Computed values

## the gas-phase dissociative ionization e⁻ + CHF2CH2 → CHF2⁺ + CH2 + 2 e⁻, parent molecule: 2,2-difluoroethyl radical
B2GP-PLYP-D3(BJ)//ωB97X-D3(BJ) results
remark: not checked against measurements
thermochemical threshold at 0 K: 13.02 eV

## amorphous multicomponent oxide with In, Ga and Zn cations in a mole ratio of 2:1:1, In atom (neighbours O at 2.03, 2.05, 2.07, 2.19 and 2.52 Å; nearest metal Ga at 3.07 Å; 3.07 Å from the defect) at interstitial H (charge +1; as a hydroxyl; nearest metals Zn at 2.5 Å, In at 2.5 Å, In at 2.6 Å, Ga at 2.7 Å and In at 3.1 Å)
LAK ΔSCF on r²SCAN geometries results
remark: not checked against measurements; a learned potential made the glass; without the cell's charged background, about 0.2 eV higher per unit of positive charge
ΔE_B(In 3d) with respect to the pristine-film In average: 0.46 eV

## reaction CCHCHCCCHO* + O* → CCHCHCCCO* + OH* on the Rh(211) surface
r²SCAN+rVV10//rev-vdW-DF2 results
remark: the same calculation in rev-vdW-DF2 missed its lab check; the slab's lower magnetic state isn't used
E_TS − E_IS, with the reactants adsorbed separately as the initial state: 1.43 eV

## (101̄0)-plane 180° domain wall of wz-MgTe, zigzag IDB*
PBEsol results
remark: not checked against measurements
domain wall energy: 63.7 mJ/m²
Peierls barrier of the domain wall per unit area: 149.8 mJ/m²
polarization change across the domain wall: 87.2 μC/cm2

## Si4O5N2 on Si(001), Si atom (bonded to 3 O at 1.61 to 1.64 Å and 1 Si at 2.40 Å; bonded to the added O; 0.3 Å into the Si from the interface) at interstitial O (charge 0; 0.9 Å into the Si from the interface) in a stack
r²SCAN ΔSCF on HSE06 geometries results
remark: atoms' shifts narrowly missed their lab check; one small model of the interface; the frozen core made Si's shifts 12% too large in test molecules
ΔE_B(Si 2p) referenced to the mean E_B inside the Si without the defect: 2.63 eV

## amorphous In-Ga-Zn oxide (In:Ga:Zn = 5:1:6), Zn atom (bonded to 4 O; 2.54 Å from the defect) at an O vacancy (charge +2; the missing O was bonded to 1 In and 3 Zn; nearest metals Zn at 2.0 Å, In at 2.3 Å, Zn at 2.4 Å, Zn at 2.5 Å and In at 3.6 Å)
r2SCAN results
remark: such values missed their lab check; a learned potential made the glass
electric quadrupole interaction constant C_Q(⁶⁷Zn): 27.6 MHz
η_Q: 0.22

## 4H-SiC(0001), with one OH on each top Si atom, C atom (in C5H9N2, which has no bond to the surface; bonded to 3 H and N; one of 2 alike) of reacted 1,3-dimethylimidazol-2-ylidene (turned into C5H9N2 (with H from the slab, with no bond to the surface)), coverage 1.02 per nm²
r²SCAN on r²SCAN+rVV10 geometries results
remark: an idealized termination; other products may be lower
atoms-in-molecules (AIM) charge on C in the ground state: 0.33 e
q_Bader(C) with the core hole (hole charge included): -0.75 e
number of electrons gained by the adsorbate on core-hole formation from Bader analysis, which overestimates the charge transfer: 0.08
spread of initial-state C 1s binding-energy shifts over like sites (maximum minus minimum): 0.18 eV

## MoSi₂(101̄1) surface reaction C₂H₅* → CH₃CH* + H* (hexagonal crystal structure, Si-terminated slab)
rev-vdW-DF2 results
remark: not checked against measurements
ΔE of reaction with adsorbates at infinite separation: -0.07 eV

## amorphous multicomponent oxide with In, Ga and Zn cations in a mole ratio of 5:1:3, In atom (neighbours O at 2.04, 2.04, 2.08 and 2.08 Å; nearest metal Zn at 3.22 Å; 2.37 Å from the defect) at an O vacancy (charge +2; the missing O was bonded to 4 In; nearest metals In at 2.2 Å, In at 2.4 Å, In at 2.4 Å, In at 2.4 Å and Zn at 3.6 Å)
r²SCAN ΔSCF results
remark: not checked against measurements; a learned potential made the glass; without the cell's charged background, about 0.2 eV higher per unit of positive charge
ΔE_B(In 3d) with respect to the pristine-film In average: 0.24 eV

## amorphous oxide of Ga and Zn in the atomic ratio 5:1, O atom (of a hydroxyl; neighbours Ga at 1.88 Å (which has 4 O), Ga at 1.99 Å (5 O); H at 0.974 Å; 0.97 Å from the defect) at an O vacancy holding two H (charge +2; as one H on metal and a hydroxyl; the missing O was bonded to 3 Ga; nearest metals Ga at 1.8 Å, Ga at 1.9 Å, Ga at 2.2 Å, Ga at 3.4 Å and Ga at 3.7 Å)
HSE06 ΔSCF on r²SCAN geometries results
remark: a learned potential made the glass; without the cell's charged background, about 0.2 eV higher per unit of positive charge
ΔE_B(O 1s) with respect to the pristine-film O average: 1.69 eV

## perovskite SrTiO3, (111) film clamped to the lattice of CaRuO3, space group P-1
DD-PBE0 on r²SCAN+rVV10 geometries results
remark: not checked against measurements
calculated band-gap energy: 3.4 eV

## clean W(100), one impact of a neutral 8 eV He atom, incident along the normal, on a line that passes 1.41 Å from W at the top and 1.74 Å from W at the top, slab at 0 K
r²SCAN molecular dynamics results
remark: not checked against measurements; one trajectory, not a mean
number of broken bonds remaining in the slab: 0.00